compound	space group	method	average QTAIM charge of Sr [e]	average QTAIM charge of Fe [e]	average QTAIM charge of P [e]	average QTAIM charge of O [e]
SrFe(PO4)2	P-1, no. 2	r²SCAN+U	1.72	1.99	3.87	-1.43